DFT results

At the PBE+D3(BJ) level, a neutral sulfur monovacancy (V_S) (site 3 of 7) in monoclinic W2Mo2S7Se [Pm] (24-atom cell, from the pure elements) shows an E_f of 3.43 eV.
According to r2SCAN+SOC, cubic VZn3 [Pm-3m] has a N(E) within ~0.4 eV of EF of 0.491 states/eV per atom.